{"compound": "Lu5Co4Cu", "space_group": "P4/mmm", "method": "DFT (PBEsol)", "volume per atom [Å^3/atom]": 16.9}
{"compound": "ZrV2S5Se", "space_group": "Cm", "method": "rVV10", "volume per atom [Å^3/atom]": 20.4}